Relaxed structures from a DFT study of Mg on Si's site at the 90° Shockley partial in Si (Fd-3m)

They can include metastable forms and reference structures, such as a clean host or a free molecule. Learned potentials proposed many of the starting structures, and made any amorphous part.

The defect in the dipole's cell (MgSi575), relaxed in r2SCAN:
576
Lattice="18.8433 -18.9121 -0.0004 21.0148 18.9121 -0.0003 0 0 15.3992" pbc="T T T"
Si 23.081 -12.994 0.043
Si 18.67 -12.2 0.042
Si 25.254 -12.163 0.033
Si 11.933 -9.836 0.036
Si 14.174 -9.041 0.001
Si 30.718 5.82 0.046
Si 26.252 9.068 0.003
Si 15.181 9.836 0.008
Si 21.78 9.853 0.005
Si 28.492 9.867 0.038
Si 21.004 -16.151 0.111
Si 16.55 -15.345 0.105
Si 16.454 -12.985 0.054
Si 7.473 -6.648 0.059
Si 9.706 -5.783 0.051
Si 9.697 -3.369 0.07
Si 5.058 -2.747 0.12
Si 35.353 2.763 0.123
Si 8.646 2.887 0.127
Si 30.723 3.41 0.061
Si 4.337 3.566 0.106
Si 32.951 6.679 0.056
Si 15.129 12.175 0.085
Si 21.743 12.213 0.058
Si 17.305 13.001 0.081
Si 23.959 13.002 0.061
Si 23.859 15.361 0.111
Si 31.705 -2.889 0.201
Si 37.931 -0.389 0.215
Si 2.474 0.404 0.208
Si 17.145 15.351 0.18
Si 19.345 16.158 0.157
Si 4.732 -0.392 0.27
Si 35.679 0.405 0.281
Si 31.319 -0.593 0.541
Si 9.09 0.611 0.535
Si 29.035 -0.487 1.333
Si 11.362 0.621 1.42
Si 28.468 -2.692 1.492
Si 26.37 -3.575 1.713
Si 15.753 -0.399 1.683
Si 22.434 -0.386 1.735
Si 18.016 0.393 1.741
Si 24.697 0.406 1.669
Si 24.177 -6.692 1.849
Si 26.385 -5.92 1.826
Si 13.156 -3.472 1.821
Si 19.93 -3.538 1.816
Si 15.46 -2.744 1.81
Si 22.175 -2.737 1.798
Si 18.291 2.742 1.808
Si 24.981 2.754 1.804
Si 11.777 2.903 1.781
Si 20.526 3.55 1.816
Si 27.276 3.499 1.807
Si 13.993 3.586 1.798
Si 14.053 5.923 1.841
Si 11.897 9.761 1.845
Si 15.3 -9.83 1.931
Si 21.948 -9.844 1.909
Si 28.51 -9.824 1.854
Si 17.533 -9.05 1.916
Si 24.144 -9.04 1.897
Si 30.688 -6.846 1.908
Si 17.571 -6.687 1.87
Si 13.09 -5.851 1.878
Si 19.807 -5.897 1.857
Si 20.631 5.91 1.864
Si 27.337 5.878 1.874
Si 16.256 6.699 1.867
Si 22.863 6.704 1.872
Si 9.681 6.776 1.851
Si 16.274 9.044 1.919
Si 22.894 9.067 1.923
Si 18.468 9.854 1.928
Si 25.125 9.855 1.933
Si 17.69 -16.138 2.036
Si 19.888 -15.348 2.027
Si 13.092 -13.001 1.988
Si 19.785 -12.992 1.973
Si 15.321 -12.2 1.973
Si 21.983 -12.2 1.962
Si 10.815 -9.016 1.963
Si 10.829 -6.613 1.963
Si 32.849 -5.994 2.027
Si 6.313 -5.882 1.99
Si 6.239 -3.511 2.03
Si 8.463 -2.649 2.033
Si 31.95 2.692 2.029
Si 5.433 2.762 2.041
Si 34.177 3.54 2.03
Si 7.564 3.648 2.039
Si 7.502 5.977 1.963
Si 29.596 6.642 1.963
Si 29.609 9.045 1.964
Si 18.425 12.209 1.986
Si 25.099 12.225 1.978
Si 20.623 13.005 1.988
Si 20.51 15.361 2.044
Si 22.711 16.153 2.04
Si 34.83 -2.766 2.132
Si 1.4 -0.399 2.126
Si 39.007 0.413 2.129
Si 32.64 -3.662 2.214
Si 34.599 -0.398 2.23
Si 5.8 0.417 2.218
Si 8.082 -0.314 2.396
Si 32.342 0.361 2.381
Mg 29.8 -3.994 3.04
Si 12.378 -0.308 3.415
Si 28.061 0.333 3.388
Si 25.778 -0.398 3.569
Si 14.674 0.4 3.583
Si 16.566 -3.538 3.741
Si 23.26 -3.529 3.731
Si 18.832 -2.75 3.733
Si 25.503 -2.749 3.695
Si 12.028 -2.647 3.738
Si 19.095 -0.399 3.671
Si 21.352 0.409 3.665
Si 15.001 2.742 3.714
Si 28.4 2.673 3.73
Si 21.615 2.761 3.736
Si 17.222 3.537 3.737
Si 23.875 3.552 3.736
Si 10.773 3.75 3.732
Si 25.203 -9.868 3.826
Si 18.646 -9.837 3.846
Si 27.391 -9.109 3.778
Si 20.863 -9.045 3.832
Si 27.401 -6.808 3.752
Si 14.204 -6.662 3.807
Si 20.902 -6.686 3.785
Si 16.462 -5.899 3.789
Si 23.121 -5.884 3.772
Si 17.323 5.894 3.785
Si 23.971 5.916 3.791
Si 10.778 6.054 3.768
Si 12.998 6.729 3.77
Si 19.537 6.7 3.794
Si 26.223 6.688 3.804
Si 12.994 9.048 3.793
Si 19.565 9.059 3.845
Si 15.189 9.828 3.85
Si 16.457 -12.982 3.904
Si 23.07 -13.01 3.894
Si 18.674 -12.198 3.892
Si 25.24 -12.191 3.883
Si 11.932 -9.838 3.887
Si 14.173 -9.041 3.852
Si 7.472 -6.648 3.908
Si 29.615 -6.27 3.886
Si 9.705 -5.783 3.901
Si 9.695 -3.369 3.921
Si 30.729 3.397 3.928
Si 30.719 5.812 3.902
Si 32.951 6.677 3.908
Si 26.252 9.068 3.853
Si 21.779 9.854 3.853
Si 28.492 9.867 3.887
Si 15.154 12.163 3.916
Si 21.743 12.214 3.904
Si 17.323 13.002 3.918
Si 23.959 13.003 3.908
Si 20.997 -16.158 3.96
Si 16.553 -15.342 3.953
Si 5.056 -2.748 3.967
Si 35.354 2.769 3.969
Si 8.646 2.89 3.977
Si 4.33 3.554 3.955
Si 17.202 15.355 3.984
Si 23.856 15.362 3.956
Si 19.386 16.166 3.969
Si 4.731 -0.393 4.119
Si 37.932 -0.386 4.061
Si 2.472 0.399 4.056
Si 35.676 0.412 4.129
Si 31.629 -2.759 4.313
Si 31.36 -0.456 4.41
Si 9.089 0.613 4.386
Si 29.113 -0.583 5.232
Si 11.361 0.622 5.27
Si 26.725 -3.612 5.513
Si 29.069 -2.934 5.471
Si 15.752 -0.398 5.532
Si 24.694 0.407 5.513
Si 22.169 -2.735 5.636
Si 22.432 -0.384 5.582
Si 18.015 0.394 5.59
Si 11.776 2.903 5.631
Si 13.992 3.586 5.647
Si 28.519 -9.811 5.706
Si 24.158 -9.036 5.746
Si 17.572 -6.687 5.718
Si 24.195 -6.686 5.698
Si 13.089 -5.851 5.728
Si 19.807 -5.897 5.704
Si 26.414 -5.933 5.665
Si 13.154 -3.472 5.67
Si 19.926 -3.539 5.659
Si 15.459 -2.742 5.659
Si 18.289 2.744 5.657
Si 24.978 2.755 5.653
Si 27.274 3.5 5.659
Si 20.525 3.552 5.665
Si 14.053 5.923 5.691
Si 20.63 5.911 5.714
Si 27.337 5.879 5.724
Si 16.257 6.699 5.717
Si 22.862 6.705 5.721
Si 9.685 6.786 5.707
Si 11.92 9.746 5.749
Si 13.098 -12.998 5.839
Si 19.788 -12.989 5.824
Si 15.325 -12.197 5.823
Si 21.987 -12.196 5.812
Si 15.301 -9.828 5.781
Si 21.958 -9.839 5.762
Si 10.815 -9.017 5.813
Si 17.534 -9.049 5.765
Si 30.765 -6.868 5.78
Si 10.828 -6.613 5.814
Si 6.312 -5.882 5.839
Si 7.506 5.981 5.815
Si 29.595 6.643 5.814
Si 16.276 9.043 5.768
Si 29.608 9.046 5.814
Si 22.893 9.068 5.772
Si 18.47 9.854 5.776
Si 25.124 9.856 5.782
Si 18.43 12.209 5.832
Si 25.098 12.226 5.827
Si 20.627 13.006 5.835
Si 17.691 -16.137 5.887
Si 19.89 -15.346 5.877
Si 32.913 -5.99 5.851
Si 6.236 -3.511 5.879
Si 35.002 -2.74 5.936
Si 8.46 -2.649 5.882
Si 31.97 2.699 5.901
Si 5.434 2.764 5.891
Si 34.191 3.545 5.885
Si 7.565 3.651 5.891
Si 20.511 15.362 5.886
Si 22.712 16.154 5.887
Si 32.888 -3.656 6.016
Si 1.401 -0.398 5.976
Si 39.009 0.414 5.978
Si 34.625 -0.393 6.09
Si 5.801 0.419 6.067
Si 8.082 -0.313 6.245
Si 32.364 0.378 6.298
Si 28.056 0.323 7.227
Si 12.377 -0.307 7.264
Si 25.582 -2.768 7.439
Si 25.781 -0.406 7.401
Si 14.672 0.401 7.432
Si 23.307 -3.532 7.519
Si 19.094 -0.398 7.519
Si 21.35 0.41 7.512
Si 27.432 -9.058 7.636
Si 20.903 -6.684 7.631
Si 27.444 -6.737 7.609
Si 16.461 -5.9 7.637
Si 23.124 -5.884 7.612
Si 29.738 -3.761 7.554
Si 16.565 -3.539 7.587
Si 18.831 -2.75 7.576
Si 12.024 -2.647 7.587
Si 15 2.744 7.565
Si 28.403 2.668 7.568
Si 21.613 2.762 7.584
Si 17.221 3.538 7.586
Si 23.873 3.553 7.584
Si 10.773 3.747 7.583
Si 17.323 5.894 7.636
Si 23.97 5.917 7.64
Si 10.78 6.051 7.621
Si 13.007 6.701 7.636
Si 19.535 6.702 7.644
Si 23.084 -12.993 7.744
Si 18.675 -12.196 7.743
Si 25.258 -12.162 7.733
Si 11.932 -9.839 7.737
Si 18.647 -9.836 7.695
Si 25.233 -9.827 7.678
Si 14.173 -9.042 7.701
Si 20.863 -9.044 7.68
Si 14.204 -6.662 7.656
Si 29.665 -6.069 7.652
Si 26.222 6.689 7.653
Si 13.015 9.012 7.668
Si 19.565 9.061 7.695
Si 26.25 9.069 7.702
Si 15.197 9.826 7.703
Si 21.779 9.856 7.703
Si 28.49 9.867 7.738
Si 21.004 -16.151 7.81
Si 16.558 -15.341 7.806
Si 16.459 -12.981 7.755
Si 7.47 -6.647 7.759
Si 9.703 -5.783 7.751
Si 9.691 -3.368 7.771
Si 5.055 -2.747 7.817
Si 35.362 2.769 7.824
Si 8.646 2.888 7.829
Si 30.727 3.404 7.78
Si 4.338 3.567 7.805
Si 30.717 5.816 7.754
Si 32.951 6.676 7.758
Si 15.17 12.163 7.767
Si 21.743 12.216 7.754
Si 17.34 13.001 7.771
Si 23.958 13.006 7.757
Si 17.247 15.355 7.847
Si 23.855 15.363 7.806
Si 19.419 16.166 7.832
Si 31.829 -2.883 7.948
Si 37.947 -0.388 7.915
Si 2.475 0.404 7.906
Si 4.732 -0.392 7.969
Si 35.694 0.414 7.988
Si 9.089 0.611 8.237
Si 31.346 -0.598 8.255
Si 29.067 -0.602 9.088
Si 11.361 0.621 9.121
Si 26.463 -3.589 9.445
Si 28.671 -2.891 9.409
Si 22.201 -2.74 9.448
Si 15.751 -0.4 9.379
Si 22.433 -0.387 9.424
Si 18.013 0.395 9.437
Si 24.694 0.397 9.354
Si 24.178 -6.693 9.547
Si 19.807 -5.897 9.549
Si 26.385 -5.928 9.523
Si 13.152 -3.473 9.517
Si 19.945 -3.539 9.487
Si 15.454 -2.744 9.503
Si 18.288 2.745 9.506
Si 24.98 2.748 9.495
Si 11.777 2.901 9.482
Si 27.277 3.493 9.502
Si 13.995 3.577 9.506
Si 20.523 3.554 9.513
Si 15.299 -9.831 9.63
Si 21.953 -9.842 9.61
Si 28.525 -9.806 9.561
Si 17.533 -9.05 9.613
Si 24.15 -9.038 9.596
Si 30.746 -6.803 9.591
Si 17.571 -6.687 9.565
Si 13.088 -5.851 9.576
Si 14.059 5.912 9.556
Si 20.628 5.914 9.563
Si 27.337 5.876 9.57
Si 16.259 6.698 9.57
Si 22.86 6.708 9.57
Si 9.688 6.79 9.557
Si 16.28 9.044 9.623
Si 22.891 9.071 9.622
Si 11.91 9.792 9.572
Si 18.474 9.853 9.631
Si 25.12 9.863 9.629
Si 17.695 -16.138 9.739
Si 19.892 -15.346 9.728
Si 13.093 -13.006 9.689
Si 19.788 -12.991 9.674
Si 15.321 -12.202 9.673
Si 21.986 -12.197 9.661
Si 10.814 -9.017 9.663
Si 10.828 -6.614 9.663
Si 32.921 -5.988 9.703
Si 6.31 -5.88 9.69
Si 6.232 -3.51 9.732
Si 8.458 -2.649 9.734
Si 31.96 2.673 9.739
Si 5.436 2.767 9.742
Si 34.182 3.534 9.733
Si 7.566 3.655 9.74
Si 7.509 5.987 9.665
Si 29.594 6.644 9.664
Si 29.607 9.047 9.664
Si 18.435 12.208 9.689
Si 25.094 12.231 9.677
Si 20.631 13.005 9.691
Si 22.722 16.155 9.746
Si 32.895 -3.658 9.841
Si 35.007 -2.75 9.787
Si 1.407 -0.397 9.828
Si 39.016 0.414 9.833
Si 20.527 15.361 9.751
Si 34.62 -0.403 9.933
Si 5.8 0.42 9.918
Si 8.081 -0.313 10.097
Si 32.342 0.337 10.114
Si 12.38 -0.31 11.114
Si 28.051 0.329 11.084
Si 25.761 -0.392 11.262
Si 14.677 0.392 11.284
Si 29.666 -3.745 11.35
Si 16.566 -3.539 11.427
Si 23.216 -3.528 11.402
Si 18.831 -2.751 11.407
Si 25.437 -2.738 11.362
Si 12.03 -2.649 11.438
Si 19.092 -0.4 11.364
Si 21.348 0.408 11.355
Si 15.006 2.731 11.416
Si 28.398 2.673 11.42
Si 21.613 2.761 11.429
Si 17.224 3.536 11.439
Si 23.873 3.551 11.426
Si 10.774 3.75 11.432
Si 18.643 -9.839 11.544
Si 25.229 -9.827 11.528
Si 27.426 -9.053 11.484
Si 14.172 -9.042 11.55
Si 20.858 -9.047 11.529
Si 14.204 -6.662 11.505
Si 20.893 -6.688 11.481
Si 27.43 -6.731 11.459
Si 29.647 -6.05 11.49
Si 16.461 -5.9 11.485
Si 23.109 -5.885 11.465
Si 17.325 5.894 11.489
Si 23.969 5.916 11.485
Si 10.78 6.055 11.471
Si 12.999 6.732 11.477
Si 19.538 6.7 11.497
Si 26.217 6.701 11.491
Si 13 9.054 11.504
Si 26.248 9.077 11.546
Si 16.457 -12.984 11.604
Si 23.083 -12.992 11.593
Si 18.673 -12.199 11.592
Si 25.257 -12.161 11.582
Si 11.931 -9.84 11.586
Si 7.471 -6.645 11.608
Si 9.705 -5.782 11.6
Si 9.695 -3.369 11.62
Si 30.727 3.393 11.622
Si 30.717 5.81 11.6
Si 32.949 6.674 11.607
Si 19.565 9.06 11.551
Si 15.196 9.83 11.555
Si 21.779 9.855 11.557
Si 28.49 9.871 11.586
Si 15.164 12.163 11.623
Si 21.741 12.216 11.612
Si 17.334 13.003 11.623
Si 23.956 13.004 11.613
Si 21.005 -16.151 11.662
Si 16.555 -15.344 11.655
Si 31.772 -2.884 11.741
Si 5.051 -2.747 11.674
Si 35.358 2.765 11.672
Si 8.647 2.892 11.678
Si 4.338 3.567 11.656
Si 17.24 15.355 11.704
Si 23.849 15.362 11.669
Si 19.412 16.165 11.69
Si 4.733 -0.391 11.821
Si 37.941 -0.389 11.763
Si 2.476 0.404 11.76
Si 35.686 0.409 11.833
Si 31.334 -0.597 12.096
Si 9.089 0.614 12.085
Si 29.058 -0.599 12.94
Si 11.362 0.62 12.968
Si 28.641 -2.895 13.215
Si 15.756 -0.403 13.233
Si 24.68 0.414 13.211
Si 26.43 -3.585 13.3
Si 19.895 -3.539 13.343
Si 22.12 -2.73 13.311
Si 22.418 -0.382 13.276
Si 18.019 0.39 13.289
Si 24.974 2.762 13.346
Si 11.778 2.9 13.329
Si 27.263 3.533 13.335
Si 13.996 3.578 13.345
Si 28.518 -9.804 13.409
Si 24.144 -9.039 13.446
Si 30.723 -6.779 13.446
Si 17.566 -6.69 13.416
Si 24.167 -6.695 13.398
Si 13.091 -5.851 13.427
Si 19.8 -5.899 13.401
Si 26.371 -5.924 13.373
Si 13.161 -3.472 13.368
Si 15.469 -2.746 13.356
Si 18.292 2.74 13.357
Si 20.528 3.548 13.364
Si 14.058 5.914 13.387
Si 20.632 5.908 13.414
Si 27.329 5.901 13.408
Si 16.257 6.701 13.421
Si 22.864 6.702 13.42
Si 9.686 6.792 13.405
Si 11.898 9.811 13.423
Si 13.091 -13.008 13.538
Si 19.785 -12.992 13.523
Si 15.319 -12.204 13.522
Si 21.983 -12.199 13.511
Si 15.297 -9.833 13.479
Si 21.948 -9.844 13.46
Si 17.529 -9.052 13.463
Si 10.816 -9.015 13.511
Si 10.83 -6.612 13.512
Si 6.312 -5.881 13.54
Si 7.507 5.987 13.514
Si 29.593 6.648 13.508
Si 16.274 9.048 13.478
Si 29.609 9.05 13.511
Si 22.894 9.066 13.473
Si 18.468 9.856 13.483
Si 25.124 9.855 13.483
Si 18.42 12.211 13.546
Si 25.098 12.225 13.528
Si 20.619 13.006 13.546
Si 17.691 -16.14 13.589
Si 19.888 -15.348 13.578
Si 32.901 -5.982 13.552
Si 6.238 -3.511 13.581
Si 34.956 -2.757 13.631
Si 8.463 -2.649 13.583
Si 31.957 2.669 13.586
Si 5.436 2.767 13.591
Si 34.178 3.531 13.581
Si 7.566 3.656 13.59
Si 20.494 15.36 13.619
Si 22.7 16.153 13.607
Si 32.829 -3.652 13.669
Si 1.401 -0.397 13.679
Si 39.008 0.411 13.683
Si 34.613 -0.406 13.779
Si 5.802 0.421 13.768
Si 8.083 -0.313 13.945
Si 32.337 0.33 13.957
Si 28.032 0.413 14.89
Si 12.379 -0.308 14.964
Si 25.761 -0.386 15.106
Si 14.676 0.398 15.132
Si 29.583 -3.708 15.178
Si 23.171 -3.527 15.235
Si 25.376 -2.734 15.193
Si 19.096 -0.4 15.222
Si 21.352 0.407 15.217
Si 28.386 2.729 15.242
Si 27.42 -9.055 15.333
Si 20.89 -6.691 15.332
Si 27.421 -6.733 15.306
Si 16.463 -5.9 15.339
Si 23.103 -5.885 15.316
Si 16.569 -3.539 15.292
Si 18.835 -2.752 15.283
Si 12.032 -2.648 15.286
Si 15.003 2.741 15.264
Si 21.615 2.759 15.286
Si 17.224 3.535 15.287
Si 23.875 3.551 15.286
Si 10.773 3.745 15.279
Si 17.325 5.892 15.336
Si 23.971 5.915 15.34
Si 10.779 6.047 15.315
Si 13.001 6.712 15.312
Si 19.538 6.698 15.345
Si 13 9.026 15.331
Si 18.639 -9.84 15.393
Si 25.224 -9.829 15.377
Si 20.854 -9.049 15.379
Si 14.206 -6.661 15.356
Si 29.627 -6.025 15.359
Si 26.223 6.689 15.352
Si 19.566 9.058 15.397
